DFT results

| formula | space group | system | functional | remark | DOS within ~0.4 eV of EF [states/eV per atom] |
|---|---|---|---|---|---|
| Y₃Pt₂Au₃ | No. 157 | - | hybrid DFT (HSE06) | - | 0.466 |
| Y2Au3Zn4Al | P-4m2 | Ag substituting for Zn (site 3 of 3), 1 in 16 | TM | - | 0.477 |
| Hf₄PtGa₃ | No. 25 | neutral vacancy on the gallium sublattice (V(Ga)) (site 3 of 3), 32-atom host supercell | DFT (r2SCAN) | - | 0.580 |
| rhombohedral LaCuO₃ | - | yttrium at the lanthanum position (Y(La)), site fraction 1/8 | DFT (r2SCAN) | - | 0.245 |
| RhPd₄ | No. 12 | - | DFT-PBEsol | doubtful: it relaxed to a cell whose proportions differ from the given one's by over 8% | 1.668 |
| Hf₅Ge₃ | No. 193 | aluminum at the germanium position (Al(Ge)), site fraction 1/12 | r2SCAN+SOC | - | 0.471 |
| Sc₃ZrO | No. 8 | - | DFT (r2SCAN) | - | 1.026 |
| YCuSi | No. 194 | germanium at the silicon position (Ge(Si)), site fraction 1/8 | DFT-PBEsol | - | 0.441 |